KH2N [No. 11] was studied in r2SCAN meta-GGA, where its min. optical phonon freq. at Γ (imag. as negative) equals 79.22 cm⁻¹, its average high-frequency dielectric constant equals 2.544 and its direction-averaged n(0) equals 1.595.